Simulation summary

We ran r2SCAN on hexagonal Fe₂Ni₃O₉Te (space group P6₃cm) and found that its largest atomic moment is 3.86 μB, its magnetisation is 0.30 T and its lead of parallel spins over the best other order is -94 meV per magnetic atom.